Calculated properties

Crystal & Space group & Functional & Result \\
\hline
TiTa$_2$Pt & P4$_2$/mmc & r²SCAN & ε$_2$ at 3 eV excluding the intraband (Drude) term 15; ε$_2$ at 5 eV excluding the intraband (Drude) term 12 \\
Ca$_2$CoHfO$_6$ & P2$_1$/c & HSE & calculated VBM–CBM gap 2.8 eV \\
Ti$_3$CAs & Cmcm & r²SCAN & plasma energy ħω_p 3.04 eV; √⟨v_F²⟩ 3.25 ×10⁵ m/s; bulk resistivity × electron mean free path 18.2 ×10⁻¹⁶ Ω m²; ħω_p,min 2.34 eV; maximum Drude plasma frequency 3.83 eV; ρλ along the most favorable axis 11.7 ×10⁻¹⁶ Ω m² \\
MnFe6Ge6 & P6/mmm & r²SCAN & shear modulus of elasticity 72.6 GPa; modulus of elasticity 182 GPa; Poisson's ratio σ 0.26; theoretical density 7.76 g cm⁻³; incompressibility K 125 GPa; universal elastic anisotropy index 0.57 \\
Cs$_4$NiAs$_2$ & R-3m & r²SCAN+rVV10 & E above hull 20 meV/atom; crystal binding energy relative to isolated atoms 2.47 eV per atom; theoretical density 4.10 g cm⁻³ \\
BaZn$_2$V$_2$O$_8$ & R-3 & r²SCAN + SOC & electronic band gap at the r2SCAN+SOC level 3.40 eV \\
Hf$_3$Zr$_9$O$_4$ & R32 & r²SCAN & elastic constant C$_{11}$ 226 GPa; elastic constant C$_{12}$ 114 GPa; elastic constant C$_{13}$ 93.0 GPa; elastic constant C$_{33}$ 254 GPa; elastic constant C$_{44}$ 85.8 GPa; elastic constant C$_{14}$ -11.5 GPa \\
LuPtP & P-6m2 & r²SCAN & bulk modulus B$_0$ 144 GPa \\